Calculated properties

Task: estimate the LAK on r²SCAN geometries result for a Zn atom (bonded to 4 O; 3.44 Å from the defect) at an O vacancy holding two H (charge 0; as two H on metals; the missing O was bonded to 1 In, 1 Ga and 2 Zn; nearest metals Zn at 1.9 Å, Ga at 1.9 Å, Zn at 2.2 Å, In at 2.8 Å and Ga at 3.4 Å) in amorphous In-Ga-Zn oxide (In:Ga:Zn = 3:1:2) (remark: such values missed their lab check; a learned potential made the glass).
Answer: nuclear quadrupole coupling constant C_Q of ⁶⁷Zn 18.4 MHz

Task: estimate the harmonic transition-state theory on r²SCAN+rVV10//rev-vdW-DF2 result for the reaction Ru(CH2CHCHCH2)(PhEt)* → Ru(cyclo[C(CHCH3)CHCHCHCHCH])(CH2CHCHCH2)* + H* on Ru(0001) precovered with 0.6 PhEt per nm² (1.59 nm² cell, PhEt: ethylbenzene) (remark: the same calculation in rev-vdW-DF2 missed its lab check on clean surfaces' barriers; may be too fast, as any rise to the separated fragments isn't counted).
Answer: log10 of the rate constant of the forward reaction in s⁻¹ at 200 °C 10.4, log10 of the rate constant of the forward reaction in s⁻¹ at 300 °C 10.9, log10 of the rate constant of the forward reaction in s⁻¹ at 400 °C 11.2 and common logarithm of the reaction probability per surface collision from the gas phase at 300 °C, layer blocking not included 0.0

Q: What does DLPNO-CCSD(T)/CBS//B3LYP-D4 plus ωB97M-V/SMD solvation give for the solution reaction HCl + Hf(OH)<sub>3</sub>(NHHf(OH)<sub>3</sub>) → Hf(OH)<sub>3</sub>(NH<sub>2</sub>) + HfCl(OH)<sub>3</sub> (solvent: water) (in pure water, 1 M undissociated molecules, continuum solvation only) (remark: checked against only a few measurements)?
A: The Δ<sub>r</sub>G(25 °C) is -108.1 kJ mol⁻¹.

Q: What does transition-state theory on ωB97M-V//r²SCAN+rVV10 with a CCSD(T) cluster correction give for the reaction Si2H5* → SiH* + SiH4(g) (elimination from an adsorbed fragment; the group's SiH3 leaves with one of its own H atoms) at two bonded surface atoms (Ge-Si2H5 and Ge-H) on H-terminated Ge(110) except at the reaction site (1.36 nm² surface cell) (remark: not checked against measurements; the products lie above the transition state)?
A: The log10[k(300 °C)/s⁻¹] is -3.8, the log10[k(400 °C)/s⁻¹] is -1.3 and the log10[k(500 °C)/s⁻¹] is 0.6.